Simulation summary

O vacancy with added H and F near the a-HfO2/a-SiO2 interface, depth in a-HfO2 = 1.2 Å, relative to interface 1 / DFT-HSE06 (remark: one site in one model; this method missed its lab check) / defect level (+2/0) above E_V of a-HfO2 3.27 eV